DFT results

InAlS3 (P61) was studied in the study of doping limits (r²SCAN, against HSE06's band edges), where its E_C − E_F at the n-type doping limit equals 0.19 eV and its p-type doping limit above the VBM equals 0.85 eV.
HfNbC (Pnma) was studied in r²SCAN, with faces that a learned potential relaxed and DFT didn't, where its E_form of a 5 nm particle from MLFF-relaxed slabs not re-relaxed in DFT equals -0.303 eV per atom.
Nd3 P2 Te1 (P-3m1, no. 164) was studied in r2SCAN, where its mean atomic volume equals 27.8 Å^3/atom.
Within r²SCAN+rVV10, Al2 B2 Sc3 (Cmmm, no. 65) is found to have a calculated bandgap of 0.00 eV.
Cu1 Ge4 Mn3 Nd2 (P-4m2, no. 115) was studied in r2SCAN, where its mean atomic volume equals 18.6 Å^3/atom.
A (010)-oriented surface of Rh2 Sn2 Ti1 (Pmmn, no. 59) was studied in r2SCAN, where its surface energy γ equals 1.31 J m-2.
A (10-12)-oriented surface of Al2 Fe3 Ge1 (P6_3/mmc, no. 194) was studied in r²SCAN+rVV10, where its WF equals 4.22 eV.
GeSi26C27 (F-43m) was studied in r²SCANh, where its mean atomic volume equals 10.3 Å^3/atom.